First-principles data

SnSi2 (Cm, No. 8) by DFT (LDA) (remark: doubtful) -> density of states within about 0.4 eV of the Fermi level 0.095 states/eV per atom
vanadium(III) oxychloride (VOCl) (Pmmn, No. 59), ultrathin sheet, layer count 1 by DFT-r2SCAN -> ionization potential 5.59 eV
HfZr2N3 (Immm), C substituting for N (site 1 of 2), 6.67% C by DFT-PBE (remark: doubtful: the k-mesh, or the interpolation on it, may be too coarse) -> density of states within about 0.4 eV of the Fermi level 0.323 states/eV per atom
(010) AlGa2PAs2 surface (Imm2, No. 44), 18.0 Å thick by DFT-PBE -> electron affinity 4.15 eV